DFT results

Formula; Method; Remark; Activation energy (E_a) relative to the adsorbed reactant state [eV]
*SiBrCl3 → *SiCl3 + *Br on Mo3Si(110) (Si-terminated); rev-vdW-DF2; "this method missed its lab check; an adsorbed state has a lower form, perhaps behind a barrier; DFT didn't follow the whole path"; 0.17
reaction MoCpN(CO)* → MoN(CO)* + (Cp)* on Mo(110); RPBE//rev-vdW-DF2; only an estimate, as no saddle converged; 2.08